A-type lanthanum sesquioxide, Si-H pair (Si(La)–H(i)), charge +1, spin 1/2, about C1 symmetry, nucleus: La with 7 O at 2.34 to 2.80 Å, 3.85 Å from the atom with the most spin by PBEsol on HSE06 geometries (remark: hardly checked against measurements for such a metal; this charge is never the stable one; probably depends on the cell's size; the orbital term is left out, and may be large; the isotropic part lacks core polarization) -> ¹³⁹La isotropic hyperfine coupling constant 25.7 MHz, anisotropic ¹³⁹La hyperfine coupling constant b (A∥ = a + 2b) -0.34 MHz
HfZrO4 (Pc), La on Zr's site next to Si on Hf's site, polar orthorhombic phase, Hf and Zr in alternate (001) planes, charge 0, spin 1/2, about C1 symmetry, nucleus: La with 8 O at 2.31 to 2.72 Å, part of the defect, 4.41 Å from the atom with the most spin by DD-PBE0 on HSE06 geometries (remark: a lower, rearranged state exists; the isotropic part lacks core polarization) -> ¹³⁹La isotropic hyperfine coupling constant -0.52 MHz, anisotropic ¹³⁹La hyperfine coupling constant b (A∥ = a + 2b) 0.26 MHz